## ZnPtYCa [Amm2]
r²SCAN results
average volume per atom: 23.3 A^3/atom

## PbAtBr2 [C2/m]
r2SCAN+rVV10 results
mean atoms-in-molecules (AIM) charge on Pb: 1.18 e
mean atoms-in-molecules (AIM) charge on At: 0.03 e
mean atoms-in-molecules (AIM) charge on Br: -0.60 e

## CeRbTe4 [P4/nbm]
r2SCAN+rVV10 shifted to the HSE06 gap results
refractive index for 589 nm light polarised normal to the c axis: 4.01
n_c(589 nm): 2.63

## Sn2Zn3Ni2 [P6_3/mmc]
r²SCAN results
first-neighbor distance r(Ni–Zn): 2.40 angstrom
Zn–Zn nearest-neighbor distance: 2.45 angstrom
first-neighbor distance r(Ni–Sn): 2.63 angstrom

## Co2BaSbF8 [P-1]
r2SCAN+U results
average volume of barium atoms by Bader partitioning: 24.8 Å³
average volume of cobalt atoms by Bader partitioning: 12.9 Å³
average volume of antimony atoms by Bader partitioning: 15.5 Å³
average volume of fluorine atoms by Bader partitioning: 14.7 Å³

## Pt4GdLi [F-43m]
r²SCAN results
Fermi-level DOS projected onto Gd 5d orbitals (per eV per Gd atom): 0.75
Fermi-level DOS projected onto Gd 4f orbitals (per eV per Gd atom): 0.034
Fermi-level DOS projected onto Pt 5d orbitals (per eV per Pt atom): 0.62

## AgBa2O2Br [R-3m]
r2SCAN+rVV10 results
formation enthalpy: -2.17 eV per atom

## Ga6La2Ca [P6/mmm]
r²SCAN results
400–700 nm absorption cross section per volume of a sphere in water in the small-particle limit: 14 μm²/μm³
700–1350 nm absorption cross section per volume of a sphere in water in the small-particle limit: 6.9 μm²/μm³